Calculated properties

[r²SCAN+rVV10] bare α-Al2O3(0001), surface Al atom (bonded to 3 O, and to O of the adsorbate; 0.4 Å above the adsorbate-free surface's top heavy atom) beside reacted CF3COOH (split into C2F3O2 (on Al) and H (on O)), coverage 0.73 per nm² (remark: other products may be lower): Al-O bond length (min) = 1.72 angstrom, largest bond length d(Al–O) = 1.75 angstrom, aluminum–oxygen bond distance to the adsorbate = 1.84 angstrom